When the reaction RuHCl2(g) + e⁻ → RuCl2(g) + H⁻(g) is calculated with ωB97M-V//ωB97X-D3(BJ) (remark: not checked against measurements), the thermochemical onset at 0 K is 1.48 eV.
When the process SiHI(g) + e⁻ → SiI(g) + H⁺(g) + 2e⁻ is calculated with B2GP-PLYP-D3(BJ)//ωB97X-D3(BJ) (remark: not checked against measurements), the thermochemical onset at 0 K is 16.52 eV.
We ran B2GP-PLYP-D3(BJ)//ωB97X-D3(BJ) on TaBr⁻ formation by electron attachment to gas-phase TaBr2 with loss of a neutral bromine atom (remark: not checked against measurements; includes a large, rough spin-orbit shift; a ground state's spin is unsure) and found that its thermochemical onset at 0 K is 3.24 eV.
We ran CCSD(T)//ωB97X-D3(BJ) on the reaction IrFCl3(g) + e⁻ → IrCl3(g) + F⁻(g) (remark: not checked against measurements) and found that its thermochemical onset at 0 K is -0.25 eV.
We ran CCSD(T)//ωB97X-D3(BJ) on the gas-phase dissociative electron attachment e⁻ + SnCl3I → SnCl3 + I⁻ (remark: not checked against measurements) and found that its thermochemical onset at 0 K is -0.51 eV.
We ran CCSD(T)//ωB97X-D3(BJ) on AsI⁻ formation by electron attachment to gas-phase AsOI with loss of a neutral oxygen atom (remark: not checked against measurements) and found that its thermochemical onset at 0 K is 3.53 eV.
When the electron-impact fragmentation of BrF4 gas into the cation BrF3⁺ and the atomic anion F⁻ is calculated with ωB97M-V//ωB97X-D3(BJ) (remark: not checked against measurements), the thermochemical onset at 0 K is 9.73 eV.
We ran PBE0-D3(BJ)//ωB97X-D3(BJ) on the gas-phase dissociative electron attachment e⁻ + Ir(CNMe) → Ir⁻ + CNMe (CNMe: methyl isocyanide) (remark: not checked against measurements) and found that its thermochemical onset at 0 K is 1.43 eV.
We ran B2GP-PLYP-D3(BJ)//ωB97X-D3(BJ) on the gas-phase dissociative electron attachment e⁻ + Rh(CO)(PMe3) → Rh(CO)⁻ + PMe3 (remark: not checked against measurements) and found that its thermochemical onset at 0 K is 0.40 eV.
We ran PBE0-D3(BJ)//ωB97X-D3(BJ) on the gas-phase dissociative ionization e⁻ + HfCl → Hf + Cl⁺ + 2 e⁻ (remark: not checked against measurements; an atom's spin-orbit lowering may be too small) and found that its thermochemical onset at 0 K is 18.02 eV.
When the gas-phase dissociative ionization e⁻ + CF3CH2I → CF3CH2 + I⁺ + 2 e⁻ (parent molecule: 1,1,1-trifluoro-2-iodoethane) is calculated with r2SCAN-D4//ωB97X-D3(BJ), the thermochemical onset at 0 K is 12.53 eV.
We ran r2SCAN-D4//ωB97X-D3(BJ) on the gas-phase dissociative electron attachment e⁻ + WH2F2 → WH2F + F⁻ (remark: not checked against measurements; a ground state's spin is unsure) and found that its thermochemical onset at 0 K is 2.60 eV.
When the gas-phase dissociative ionization e⁻ + Pd(PF3)3 → Pd(PF3)2 + PF3⁺ + 2 e⁻ is calculated with B2GP-PLYP-D3(BJ)//ωB97X-D3(BJ) (remark: not checked against measurements), the thermochemical onset at 0 K is 12.36 eV.
When the gas-phase dissociative electron attachment e⁻ + C6H5Cl → Ph + Cl⁻ (parent molecule: chlorobenzene) is calculated with ωB97M-V//ωB97X-D3(BJ) (remark: not checked against measurements), the thermochemical onset at 0 K is 0.62 eV.
We ran r2SCAN-D4//ωB97X-D3(BJ) on the gas-phase electron-impact dissociative ionization Si(SiH3)Cl2 + e⁻ → SiH3⁺ + SiCl2 + 2e⁻ (remark: not checked against measurements) and found that its thermochemical onset at 0 K is 10.02 eV.
When the gas-phase dissociative electron attachment e⁻ + LiMe → Li + CH3⁻ is calculated with ωB97M-V//ωB97X-D3(BJ) (remark: not checked against measurements), the thermochemical onset at 0 K is 2.07 eV.
When HI(g) + e⁻ → I⁻(g) + H(g) is calculated with ωB97M-V//ωB97X-D3(BJ) (remark: not checked against measurements), the thermochemical onset at 0 K is 0.00 eV.
We ran PBE0-D3(BJ)//ωB97X-D3(BJ) on the reaction BF3(NH3)(g) + e⁻ → BF2(NH3)(g) + F⁻(g) (remark: not checked against measurements) and found that its thermochemical onset at 0 K is 3.92 eV.
We ran B2GP-PLYP-D3(BJ)//ωB97X-D3(BJ) on the gas-phase dissociative electron attachment e⁻ + B(SiH3)2 → B(SiH3)⁻ + SiH3 (remark: not checked against measurements) and found that its thermochemical onset at 0 K is 2.45 eV.
We ran ωB97M-V//ωB97X-D3(BJ) on the gas-phase dissociative ionization e⁻ + GaHI2 → GaHI⁺ + I + 2 e⁻ (remark: not checked against measurements) and found that its thermochemical onset at 0 K is 10.12 eV.
We ran CCSD(T)//ωB97X-D3(BJ) on the reaction SO2Cl(g) + e⁻ → SO2(g) + Cl⁻(g) (remark: not checked against measurements) and found that its thermochemical onset at 0 K is -3.19 eV.
We ran r2SCAN-D4//ωB97X-D3(BJ) on e + PdOBr → O + PdBr+ + 2e (dissociative ionization, gas phase) (remark: not checked against measurements) and found that its thermochemical onset at 0 K is 12.34 eV.
We ran r2SCAN-D4//ωB97X-D3(BJ) on the gas-phase ion-pair formation e⁻ + Zn(MeCp)2 → Zn(MeCp)⁺ + MeCp⁻ + e⁻ (remark: not checked against measurements) and found that its thermochemical onset at 0 K is 8.43 eV.
When the process WH2F3(g) + e⁻ → WH2F2(g) + F⁺(g) + 2e⁻ is calculated with r2SCAN-D4//ωB97X-D3(BJ) (remark: not checked against measurements; a ground state's spin is unsure), the thermochemical onset at 0 K is 22.45 eV.